Simulation summary

With r2SCAN meta-GGA, we obtain for TaTi3Si4 (Pmmm, No. 47) (pressurized to 4.5 GPa) a longest distance from Ta to its first shell of neighbours of 2.861 Å and a change in volume of -2.986 %.
Calculations on HfSi2O6 (C2, No. 5) with DFT (PBE) yield a lattice constant a of 9.901 Å, a lattice constant b of 5.011 Å, a lattice constant c of 5.879 Å, a density of 3.766 g/cm³, a mean distance to the nearest neighbour of 1.666 Å and a β of the conventional cell of 91.82 °.
Calculations on Al2CO (P-6m2, No. 187) with DFT-LDA yield a calculated smallest direct gap of 1.939 eV.
Calculations on W3MoO12 (I4mm, No. 107) with DFT (PBE) (remark: doubtful) yield a hole mass (harmonic mean over directions) of 1.623 m_e.
With SevenNet-0 (machine-learned potential), we obtain for CoRuSi4 (P4/mmm) a lowest optical phonon at the zone centre (negative if imaginary) of 98.70 cm⁻¹.
With rVV10, we obtain for SiGe (P6_3/mmc, No. 194) (remark: doubtful: it includes the strain energy of another functional's geometry) an energy of formation of 0.4 eV/atom.
Calculations on Bi2InGaO6 (P-6m2, No. 187) with GW (G₀W₀@PBEsol) yield a calculated band gap of 2.1 eV.
With DFT (PBEsol), we obtain for W4TiN5 (I4/m, No. 87) (pressurized to 3 GPa) a lattice constant a of 6.785 Å, a lattice constant c of 4.324 Å, a density of 14.23 g/cm³, a mean distance to the nearest neighbour of 2.087 Å and a mean distance from the Ti site to its 6 nearest neighbours of 2.097 Å.
With PET-OMAD-S (machine-learned potential), we obtain for L10 NiZn (P4/mmm) (-0.8% biaxial strain in the (001) plane) a lowest optical phonon at the zone centre (negative if imaginary) of 217.8 cm⁻¹.
With rev-vdW-DF2, we obtain for W3MoS4Te4 (P3m1) (-1% biaxial strain in the (0001) plane) an energy relative to the unstrained cell of 3.009 meV/atom and a mean in-plane stress, positive in tension of -2.216 GPa.
Calculations on Mg5ZnO6 (C2/m, No. 12) (applied [001]–[010] shear of +1.5%) with PBEsol+U yield an energy relative to the unstrained cell of 0.598 meV/atom and a shear stress of 1.370 GPa.
Calculations on NiAs-type BeSe with MACE-MPA-0 (machine-learned potential) yield a volume of 15 Å³/atom.